{"formula": "Ti2CuAl", "sg": "P4/mmm", "xc": "MACE-MPA-0 (machine-learned potential)", "bulk modulus [GPa]": 117}
{"formula": "AuSb2", "sg": "Pa-3", "xc": "DFT (PBEsol)", "bulk modulus [GPa]": 87}